DFT (PBEsol) predicts that In3PAs2 (C2221) (remark: without LO-TO splitting) has a top optical phonon of 312 cm-1.

PET-OMat-S (machine-learned potential) predicts that GdNiSi (P4/nmm) (remark: without LO-TO splitting) has a top optical phonon of 313 cm-1.

DFT (PBEsol) predicts that TaSiC2 (R3m) (remark: without LO-TO splitting) has a top optical phonon of 720 cm-1.

PET-OMat-S (machine-learned potential) gives In3Al2AsSb4 (R3m) (remark: without LO-TO splitting) a top optical phonon of 303 cm-1.

DFT (PBE) predicts that Ti2SiGe (C2/m) (remark: without LO-TO splitting) has a top optical phonon of 364 cm-1.

DFT (LDA) predicts that PbSnSSe (R3m) (remark: without LO-TO splitting) has a top optical phonon of 188 cm-1.

MACE-MPA-0 (machine-learned potential) gives TiMoN (I41md) (remark: without LO-TO splitting) a top optical phonon of 528 cm-1.

PET-MAD-S 1.6 (machine-learned potential) predicts that AgCuAl3 (P3m1) (remark: without LO-TO splitting) has a top optical phonon of 332 cm-1.